First-principles data

Crystal & Symmetry & System & Theory & Remark & Result & experiment \\
\hline
ordered In$_{0.75}$Al$_{0.25}$As & P$\bar{4}$3m & $\mathrm{N_{i}}$ center, an ordered alloy & HSE06 hybrid DFT & a lower state may be missing; spin-orbit coupling matters here, and is left out; a charge may not be stable; this method missed its lab check & E(-1/0) - E$_{VBM}$ 1.00 eV; E$_{CBM}$ - E(-1/0) 0.04 eV & - \\
vacancy of W beside O on Se's site in free-standing monolayer 2H-WSe2 & - & - & r2SCAN+rVV10 & such values missed their lab check & E(0/+1) - E$_{VBM}$ -0.05 eV; E$_{CBM}$ - E(0/+1) 1.75 eV; ε(+1/0) vs. vacuum -5.39 eV; E(-1/0) - E$_{VBM}$ 0.88 eV; E$_{CBM}$ - E(-1/0) 0.83 eV; ε(0/-1) vs. vacuum -4.47 eV & - \\
α-Al2O3 & R-3c & Sr on Al's site & HSE06 hybrid DFT & a lower state may be missing; a charge may not be stable; the host's gap may be too narrow; not checked against measurements & E(0/+1) - E$_{VBM}$ 1.06 eV; E$_{CBM}$ - E(0/+1) 7.05 eV; E(-1/0) - E$_{VBM}$ 1.27 eV; E$_{CBM}$ - E(-1/0) 6.84 eV & - \\
N interstitial inside the layer of free-standing monolayer 2H-WS$_2$ & - & - & HSE06 hybrid DFT & the same atoms are lower as another defect; such values missed their lab check & E(-1/0) - E$_{VBM}$ 1.71 eV; E$_{CBM}$ - E(-1/0) 0.66 eV; ε(0/-1) vs. vacuum -4.41 eV & - \\
ferroelectric orthorhombic hafnium dioxide & - & $\mathrm{K_{Hf}}$ center & DD-RSH-CAM & a charge may not be stable & E(-2/-1) - E$_{VBM}$ 2.35 eV; E$_{CBM}$ - E(-2/-1) 4.75 eV; E(-3/-2) - E$_{VBM}$ 2.42 eV; E$_{CBM}$ - E(-3/-2) 4.68 eV & - \\
InGaZnO4 & P2/m & Rh on Ga's site, with its cations ordered, net spin 1 μB at charge +1 and 2 μB at charge 0 & r2SCAN meta-GGA & this method missed its lab check & E(0/+1) - E$_{VBM}$ 0.81 eV; E$_{CBM}$ - E(0/+1) 0.98 eV & - \\
alpha-quartz SiO2 & P3221 & P on O's site & G₀W₀@r2SCAN + r2SCAN relaxation energies & the host's gap may be too narrow; not converged with the cell's size; not checked against measurements & E(-1/0) - E$_{VBM}$ 6.13 eV & - \\
rutile (titania) & - & $\mathrm{Mg_{Ti}}$ center & DD-RSH-CAM & - & E(-2/0) - E$_{VBM}$ 0.81 eV; E$_{CBM}$ - E(-2/0) 3.28 eV & - \\
ceria (CeO2) & Fm-3m & interstitial Al & HSE06 hybrid DFT & r2SCAN misplaces the host's 4f levels; a lower state may be missing; may be too deep; the host's gap may be too narrow; a less sure level; this method missed its lab check & E(+2/+3) - E$_{VBM}$ 2.94 eV; E$_{CBM}$ - E(+2/+3) 0.69 eV & - \\
ferroelectric LiTaO3 & R3c & Si on Li's site & HSE06 hybrid DFT & may be too deep; the host's gap is unsure; a less sure level & E(+2/+3) - E$_{VBM}$ 5.01 eV; E$_{CBM}$ - E(+2/+3) 0.48 eV & - \\
interstitial Zn in PSG, P/Si = 0.125 & - & mean over cells' lowest sites & HSE06 on r2SCAN geometries & not checked against measurements; the glass is a bond-switching model & E(+1/+2) - E$_{VBM}$ 3.32 eV; E(0/+1) - E$_{VBM}$ 3.34 eV & - \\
Ti on an outer site of S in free-standing monolayer TiS3 & - & - & dielectric-dependent range-separated hybrid r2SCAN & depends on the cell's size; such values missed their lab check & E(-1/0) - E$_{VBM}$ 1.28 eV; E$_{CBM}$ - E(-1/0) 0.22 eV; ε(0/-1) vs. vacuum -4.74 eV & - \\
α-tellurium dioxide & P4$_1$2$_1$2 & $\mathrm{Sn_{Te}}$ center & G₀W₀@r2SCAN + r2SCAN relaxation energies & a charge may not be stable; the host's gap may be too narrow; not converged with the cell's size; not checked against measurements & E(-1/0) - E$_{VBM}$ 2.56 eV; E(-2/-1) - E$_{VBM}$ 2.41 eV & - \\
2H-molybdenum(IV) sulfide & - & $\mathrm{N_{i}}$ center & HSE06 hybrid DFT & a lower state may be missing; this method missed its lab check & E(-1/0) - E$_{VBM}$ 0.69 eV; E$_{CBM}$ - E(-1/0) 0.76 eV & - \\
interstitial Ca atom in amorphous hydrogenated silicon nitride, a-SiN:H, containing 20 at.% H & - & mean over cells' lowest sites & r2SCAN+rVV10 on r2SCAN geometries & not checked against measurements; the glass is a bond-switching model; the guest binds to a flaw of the glass in some cells; a charge between them is left out, as it didn't stay on the guest & E(0/+2) - E$_{VBM}$ 1.68 eV & - \\
greenockite (cadmium(II) sulfide) & - & $\mathrm{Mg_{Cd}}$ center & DD-RSH-CAM & a charge may not be stable & E(0/+2) - E$_{VBM}$ 0.10 eV; E$_{CBM}$ - E(0/+2) 2.71 eV & - \\
substitutional Se on the Pt site in freestanding 1T-PtSe$_2$ monolayer & - & - & HSE06 hybrid DFT & such values missed their lab check & E(0/+1) - E$_{VBM}$ 0.22 eV; E$_{CBM}$ - E(0/+1) 1.76 eV; ε(+1/0) vs. vacuum -5.91 eV & - \\
ZrSiO$_4$ (zirconium orthosilicate) & I4$_1$/amd & $\mathrm{H_{i}}$ center, in its lowest form at each charge & HSE06 hybrid DFT & not checked against measurements & E(-1/+1) - E$_{VBM}$ 4.75 eV; pressure coefficient of ε(+1/-1) − E$_V$ 3 meV/GPa; pressure derivative of the (+1/-1) level depth below the conduction-band minimum 24 meV/GPa & - \\
free-standing GaSe monolayer with H at the Se site & - & - & r2SCAN+rVV10+SOC & such values missed their lab check & E(0/+1) - E$_{VBM}$ 1.09 eV; E$_{CBM}$ - E(0/+1) 1.48 eV; ε(+1/0) vs. vacuum -4.97 eV; E(-1/0) - E$_{VBM}$ 1.35 eV; E$_{CBM}$ - E(-1/0) 1.22 eV; ε(0/-1) vs. vacuum -4.71 eV & - \\
Pb$_2$ZrTiO$_6$ (PZT 50/50) & R3m & $\mathrm{W_{Ti}}$ center & G₀W₀@r2SCAN + r2SCAN relaxation energies & spin-orbit coupling matters here, and is left out; less sure for a partly filled d or f shell; a charge may not be stable; the host's gap is unsure; not converged with the cell's size; not checked against measurements & E(+1/+2) - E$_{VBM}$ 3.41 eV & - \\
C & Fd-3m & O on C's site next to O on C's site, in its lowest form at each charge & HSE06 hybrid DFT & - & E(+1/+2) - E$_{VBM}$ 1.60 eV; pressure coefficient of ε(+2/+1) − E$_V$ 10 meV/GPa; pressure derivative of the (+2/+1) level depth below the conduction-band minimum -4 meV/GPa & - \\
zircon-type hafnium orthosilicate & - & $\mathrm{P_{Si}}$ center & G₀W₀@r2SCAN + r2SCAN relaxation energies & the host's gap may be too narrow; not converged with the cell's size; not checked against measurements & E(-1/+1) - E$_{VBM}$ 6.23 eV & - \\
rhombohedral YOF & R-3m & Si on F's site & DD-RSH-CAM & the host's gap may be too wide & E(-1/0) - E$_{VBM}$ 6.30 eV; E$_{CBM}$ - E(-1/0) 2.23 eV & - \\
4H-silicon carbide & - & $\mathrm{Al_{Si}}$ center, in its lowest form at each charge & DD-r2SCAN & not checked against measurements & E(-1/0) - E$_{VBM}$ 0.37 eV; pressure coefficient of ε(0/-1) − E$_V$ 1 meV/GPa; pressure derivative of the (0/-1) level depth below the conduction-band minimum 2 meV/GPa & SiC (4H, P63mc): defect level above the valence band 201 meV (for Al, 298 K, acceptor, cubic site) \\
beta-silicon nitride & - & $\mathrm{P_{N}}$ center, on the 6h site with 3 Si neighbours at a mean 1.74 Å & G₀W₀@r2SCAN + r2SCAN relaxation energies & the host's gap may be too narrow; not converged with the cell's size; not checked against measurements & E(0/+1) - E$_{VBM}$ 0.93 eV; E(-2/0) - E$_{VBM}$ 5.48 eV & - \\
HfZrO4 & P-1 & interstitial C, an ordered alloy & G₀W₀@r2SCAN + r2SCAN relaxation energies & a lower state may be missing; an unsure finite-size correction; the host's gap may be too narrow; not converged with the cell's size; not checked against measurements & E(+2/+4) - E$_{VBM}$ 2.15 eV & - \\
free-standing BiOCl monolayer with Bi at the O site & - & - & r2SCAN+rVV10+SOC & the same atoms are lower as another defect; one charge is never the lowest in HSE06 (negative U); such values missed their lab check & E(0/+1) - E$_{VBM}$ 1.84 eV; E$_{CBM}$ - E(0/+1) 1.00 eV; ε(+1/0) vs. vacuum -5.89 eV; E(-1/0) - E$_{VBM}$ 1.76 eV; E$_{CBM}$ - E(-1/0) 1.09 eV; ε(0/-1) vs. vacuum -5.98 eV & - \\
alpha-aluminum trifluoride & - & $\mathrm{S_{F}}$ center & r2SCAN with HSE06 band edges & an unsure finite-size correction; the host's gap may be too narrow; this method missed its lab check & E(+1/+2) - E$_{VBM}$ 2.32 eV; E$_{CBM}$ - E(+1/+2) 8.20 eV & - \\
2H-molybdenum ditelluride & P6$_3$/mmc & $\mathrm{Zr_{Mo}}$ center & G₀W₀@r2SCAN + r2SCAN+rVV10 relaxation energies & less sure for a partly filled d or f shell; not converged with the cell's size; not checked against measurements & E(-2/-1) - E$_{VBM}$ 0.59 eV & - \\
Si2ON2 & Cmc21 & interstitial W & DD-RSH-CAM & a lower state may be missing; spin-orbit coupling matters here, and is left out; less sure for a partly filled d or f shell; the host's gap may be too wide; this method missed its lab check & E(+2/+3) - E$_{VBM}$ 2.40 eV; E$_{CBM}$ - E(+2/+3) 5.71 eV; E(+1/+2) - E$_{VBM}$ 4.25 eV; E$_{CBM}$ - E(+1/+2) 3.86 eV; E(0/+1) - E$_{VBM}$ 4.54 eV; E$_{CBM}$ - E(0/+1) 3.57 eV & - \\
free-standing MoSi$_2$N$_4$ monolayer with an O adatom & - & - & rev-vdW-DF2 & an unsure charge correction; such values missed their lab check & E(-2/-1) - E$_{VBM}$ 1.44 eV; E$_{CBM}$ - E(-2/-1) 0.32 eV; ε(-1/-2) vs. vacuum -4.14 eV & - \\
ZrO2 & Pca21 & Si on Zr's site & G₀W₀@r2SCAN + r2SCAN relaxation energies & a charge may not be stable; the host's gap may be too narrow; not converged with the cell's size; not checked against measurements & E(-2/-1) - E$_{VBM}$ 5.04 eV & - \\